Computed values

With DFT (PBEsol), we obtain for Rb2K2Ag2AsP (Pm, monoclinic) a calculated energy gap of 1.2 eV.